Computed values

According to a photovoltaic cell's simulation (drift-diffusion, with HSE06's gap and AMSET on r2SCAN's bands), F2 O2 Sn3 (Cmc21) (light: sun, lifetime: 1, gap: HSE06, bands: semilocal) has an open-circuit voltage in sunlight of 0.65 V.